Calculated properties

CuTaS2 (P63mc) by r²SCAN -> ε_2^inter(0.5 eV) 0.00, ε_2^inter(0.75 eV) 0.00, ε_2^inter(1 eV) 0.01, ε_2^inter(1.25 eV) 2.2, ε_2^inter(1.5 eV) 6.1, ε_2^inter(2 eV) 16
Ag1 F6 Ir1 Tl1 (No. 5) by r²SCAN -> hole effective mass m_h* at 20° to the [10−1] axis 4.9 mₑ, hole effective mass along [010] 7.5 mₑ, hole effective mass m_h* at 20° from the (001) normal 9.5 mₑ
Mg3NbPt4 (P4/mmm) by r²SCAN -> volume per atom 16 Å³/atom
I6 Mn1 Sn1 Tl2 (No. 146) by r2SCAN+U+rVV10 -> magnitude of the Mn spin magnetic moment with spin-orbit coupling 4.60 μB